intermetallic LaY2In in I-4m2 by DFT (PBEsol) (remark: without LO-TO splitting) → top zone-centre optical mode 155 cm-1
zirconium gold gallium nitride (Zr4AuGaN2) in P-6m2, neutral V_Ga defect, 32-atom cell by SG4 → average DOS within approximately ±0.4 eV of the Fermi level 0.597 states/eV per atom
Cs2PtF4Cl2 in I4/mmm, K_Cs defect, 1 in 8 by HSE03 → calculated largest spacing between adjacent energy levels near the Fermi level 3.233 eV, calculated HOMO-LUMO energy gap ΔE_HL 3.233 eV
(10-11) CaMg2P2O8 surface in P-3, 11.5 Å film by BEEF-vdW → electron affinity χ 2.53 eV
(100) intermetallic Ba2SnBi2 surface in P4/mbm, 12.6 Å film by hybrid DFT (HSE06) (remark: doubtful) → work function φ 2.89 eV
titanium nickel silicide (TiNi2Si3) in I4/mmm, (101) slab, 7.3 Å film by DFT (r2SCAN) → average nearest-neighbor distance ⟨d_NN⟩ 2.285 Å, film thickness measured between the outermost atomic centers 6.202 Å, minimum interatomic distance 2.186 Å
LiLa2SbO6 in P21/c, (010) surface, 5.7 Å film by optPBE-vdW (remark: doubtful: it includes the strain energy of another functional's geometry) → specific surface energy 1.28 J/m^2
tetragonal SrCuO2, F_O defect, 1 in 16 by SCAN+rVV10 → average DOS within approximately ±0.4 eV of the Fermi level 0.165 states/eV per atom
strontium tin oxide (Sr6Sn2O) in P21/c, neutral Sr_Sn defect, 36-atom cell by PBEsol+D3 (remark: doubtful: a missing or small moment may come from starting with too little spin, or none) → total spin moment m_s of the cell 0.000 μ_B, maximum local spin moment 0.000 μ_B
NiAs-type AlP in P63/mmc, (11-20) surface, 7.2 Å film by DFT (PBEsol) → specific surface energy 0.84 J/m^2
(010) intermetallic Ag4Al3 surface in Cm, 7.4 Å film by hybrid DFT (HSE06) → calculated bandgap energy 0.00 eV
(100) intermetallic VCu2 surface in I4/mmm, 8.8 Å film by AM05 → net spin moment 0.15 μB/atom
strontium zinc tungsten oxide (Sr2ZnWO6) in I4/m, (100) slab, 5.5 Å film by DFT (PBEsol) → ionization potential 5.07 eV
intermetallic TiV2Ru in F-43m by DFT (PBEsol) → bulk modulus 214 GPa
intermetallic MgSc3Au2 in Pmc21 by TASK → average DOS within approximately ±0.4 eV of the Fermi level 0.552 states/eV per atom
NbPd, (100) film, about 9 Å thick (on the ordered crystal's own axes), with Ta for the outermost Nb by DFT (r2SCAN) → calculated bandgap energy 0.00 eV